formula	system	theory	remark	log10 of the equilibrium fractional coverage by the intact molecule, ignoring reactions (250 °C)
amorphous SiO2 with 4.1 OH/nm²	RuO4 adsorbed on a full inhibitor layer of 2,2,6,6-tetramethyl-3,5-heptanedione (enol) (bound by Hthd + OH* → C11H19O2* + H2O; 1.4 per nm²), less one molecule per cell,, 1.45 nm² slab cell, gas phase at 10 Pa	transition-state theory on r²SCAN+rVV10	not checked against measurements; one patch of a glass that a learned potential made; the slab has a lower form; with estimated vibrations	-6.4
amorphous Si3N4 with 4.3 NH2 and 4.3 NH per nm²	tricarbonyl(1,3-cyclohexadiene)ruthenium adsorbed on a full inhibitor layer of acetylacetone (enol) (bound by Hacac + NH2* → C5H7O2* + NH3; 3.4 per nm²), less one molecule per cell,, 1.16 nm² cell, gas at 10 Pa	transition-state theory on r²SCAN+rVV10	not checked against measurements; one patch of a glass that a learned potential made; the slab has a lower form; with estimated vibrations	-7.4